{"compound": "Tl2BiInSe4", "space_group": "R-3m", "method": "r²SCAN", "volume [Å³/atom]": 29}
{"compound": "ScAl3N4", "space_group": "P3m1", "method": "HSE06", "calculated least direct gap [eV]": 4.64, "density [g/cm³]": 3.48, "energy above competing phases [meV/atom]": 130}
{"compound": "ScPSe4", "space_group": "P21", "method": "an independent-particle absorption spectrum (r2SCAN, shifted to HSE06's gap)", "calculated height of the onset of absorption above the band gap [eV]": 0.13}
{"compound": "LiTa2N3", "space_group": "P63/mcm", "method": "r²SCAN", "lowest plasma frequency of any direction [eV]": 1.71, "highest plasma frequency of any direction [eV]": 2.45, "plasma frequency along a [eV]": 2.45, "plasma frequency along b [eV]": 2.45, "plasma frequency along c [eV]": 1.71, "root-mean-square Fermi velocity [10⁵ m/s]": 3.40}
{"compound": "CuGeSiAs3", "space_group": "Cc", "method": "HSE06", "calculated band gap [eV]": 0.5}
{"compound": "Sr6Ni5O15", "space_group": "R32", "method": "r2SCAN+U", "formation energy [eV/atom]": -2.0}
{"compound": "ZrSi2O6", "space_group": "C2/c", "method": "r²SCAN", "formation energy [eV/atom]": -3.2}
{"compound": "NaPrFeAlO6", "space_group": "P21/m", "method": "r2SCANh", "remark": "4f moments left out", "net magnetic moment [μB/atom]": 0.0}
{"compound": "La2YC2", "space_group": "P-3m1", "method": "r²SCAN", "net magnetic moment [μB/atom]": 0.0}
{"compound": "GeSiB38As38", "space_group": "P1", "system": "(10-10) facet", "method": "r²SCAN", "remark": "may be polar", "surface energy [J/m2]": 1.8}
{"compound": "SrCu2Ga8", "space_group": "I4/mmm", "system": "(105) facet", "method": "r²SCAN", "work function [eV]": 4.1}
{"compound": "Mg6SiO8", "space_group": "Fm-3m", "system": "temperature: 300", "method": "r²SCAN", "lattice thermal conductivity along c at 300 K by the Boltzmann equation in r2SCAN [W/(m K)]": 16.97}
{"compound": "NaMoO2", "space_group": "P-1", "system": "temperature: 300", "method": "r²SCAN", "lattice thermal conductivity in its best direction at 300 K by the Boltzmann equation in r2SCAN [W/(m K)]": 13.32, "mean lattice thermal conductivity with one isotope of each element at 300 K by the Boltzmann equation in r2SCAN [W/(m K)]": 10.73, "share of the heat-carrying phonons' scattering that is by four-phonon collisions at 300 K by the Boltzmann equation in r2SCAN [%]": 11.3, "free path beyond which half of the heat is carried at 300 K by the Boltzmann equation in r2SCAN [nm]": 39.2, "lattice thermal conductivity along a at 300 K by the Boltzmann equation in r2SCAN [W/(m K)]": 13.28, "lattice thermal conductivity along b at 300 K by the Boltzmann equation in r2SCAN [W/(m K)]": 12.15}
{"compound": "Sr8Be2GeSi5B4O28", "space_group": "P1", "method": "r²SCAN", "volume [Å³/atom]": 12}
{"compound": "HfTiN", "space_group": "Cmmm", "method": "r²SCAN", "shear modulus [GPa]": 114, "Young's modulus [GPa]": 290}
{"compound": "BeAlRhSe4", "space_group": "Imma", "system": "(110) facet", "method": "r²SCAN", "remark": "may be polar", "surface energy [J/m2]": 0.7}
{"compound": "AgPbF3", "space_group": "Pnma", "method": "HSE06", "calculated band gap [eV]": 3.7}
{"compound": "Pb2Ni3O8", "space_group": "C2/m", "method": "r2SCAN+U", "bulk modulus [GPa]": 62}
{"compound": "BaPd4Sb4", "space_group": "Cmc21", "system": "non-spin-polarized", "method": "r²SCAN", "formation energy [eV/atom]": -0.6}
{"compound": "ZrPtSn", "space_group": "F-43m", "system": "gap: HSE06, wavelength: 365, period: 100, width: 30, height: 150", "method": "PBEsol with the gap of HSE06, with independent particles", "film's refractive index n at 365 nm": 4.05, "film's extinction coefficient k at 365 nm": 3.76}
{"compound": "CuTeCl5", "space_group": "P-1", "method": "r2SCAN+U+rVV10", "bulk modulus [GPa]": 18}
{"compound": "Cu9Sc5Se12", "space_group": "P2", "method": "Boltzmann equation in r2SCAN+rVV10", "share of the lattice thermal conductivity that is tunnelling between modes at 300 K by the Boltzmann equation in r2SCAN [%]": 51.91, "mean width of the phonons, as a share of their frequency, at 300 K by the Boltzmann equation in r2SCAN [%]": 7.24, "mean lattice thermal conductivity at 300 K by the Boltzmann equation in r2SCAN [W/(m K)]": 0.74}
{"compound": "SiP", "space_group": "P42/m", "method": "r²SCAN", "reflectance at 58.4 nm by TDDFT [%]": 5.5, "reflectance at 30.4 nm by TDDFT [%]": 0.14, "depth of absorption at 58.4 nm by TDDFT [nm]": 47.0, "depth of absorption at 30.4 nm by TDDFT [nm]": 317.4}
{"compound": "LiGe2Br5", "space_group": "C2/m", "method": "r²SCAN", "electronic permittivity by r2SCAN": 5.11}